formula & space group & system & method & result \\
\hline
Zr2IrAl3 & P63/mmc & - & DFT-PBEsol & theoretical density 7.55 g/cm3; energy above the convex hull of competing phases 15 meV per atom; DOS at the Fermi level 1.05 per eV per atom \\
MgP2 & Pna21 & - & r2SCAN+rVV10 & shear modulus of elasticity 24 GPa; Young's modulus E 63 GPa \\
PbSnTeSe & R3m & (10-14) surface & r2SCAN+rVV10 & surface energy per unit area 0.35 J/m^2 \\
MgScAlO4 & R3m & - & r2SCAN+rVV10 & shear modulus of elasticity 81 GPa; Young's modulus E 211 GPa \\
AgC6N5H4 & P-1 & - & DFT-HSE06 & calculated energy gap 4.01 eV \\
HfBe2 & P6/mmm & (10-12) surface & DFT-r2SCAN & surface energy per unit area 2.46 J/m^2 \\
(01-12)-oriented Lu2FeAl3 surface & R-3m & - & DFT-r2SCAN & surface energy per unit area 1.59 J/m^2 \\
spinel CdAl2S4 & - & neutral V_S center & r2SCAN+rVV10 & change in net magnetic moment per vacancy 0.00 μB \\
(112)-oriented YNiO3 surface & Pnma & - & RPBE & DFT-RPBE adsorption energy E_ads of O 2.36 eV; DFT-RPBE adsorption energy E_ads of Cl 0.16 eV; ΔE_O* − ΔE_Cl* (RPBE) 2.19 eV \\
AgCdGaTe3 & I-42d & - & HSE06+D3 & calculated Eg^dir 1.33 eV; calculated Eg (with SOC) 1.10 eV; theoretical density 6.09 g/cm3; energy above the convex hull of competing phases 10 meV per atom \\
(201)-oriented Hf4NiGa surface & P4/mcc & - & DFT-r2SCAN & surface energy per unit area 2.11 J/m^2 \\
(20-25)-oriented Ta6MnAl6 surface & R-3m & - & DFT-r2SCAN & WF 4.23 eV \\
Mg2OSe & P4/nmm & - & DFT-HSE06 & calculated Eg^dir 3.87 eV \\
alpha-Zn3V2O8 & - & - & DFT-r2SCAN & EST (electron) 0.52 eV; electron polaron level depth (E_CBM − ε_pol) 1.23 eV; energy level below the CBM of an electron self-trapped on V 1.23 eV \\
La5GeS4 & I4/m & neutral V_S center & r2SCAN+rVV10 & change in net magnetic moment per vacancy 0.00 μB \\
4H-SnS2 & - & Fe_Sn center & the study of a defect (r2SCAN+rVV10, along one configuration coordinate) & full width at half-maximum (FWHM) of the defect-related PL band at 300 K 0.28 eV; Huang-Rhys factor of the defect 7.4 \\